First-principles data

HSEsol gives Ra$_2$SbBr (R-3m) a calculated band gap of 1.60 eV. DFT (r2SCAN) gives MnOsN$_2$ (Pc) a net moment of 0.00 μB/atom. DFT (r2SCAN) gives K$_2$La$_2$Ti$_3$O$_{10}$ (I4/mmm) a shear modulus of 60 GPa and a Young's modulus of 154 GPa. hybrid DFT (HSE06) predicts that La$_2$LuAlO$_6$ (R-3) has a calculated band gap of 6.17 eV.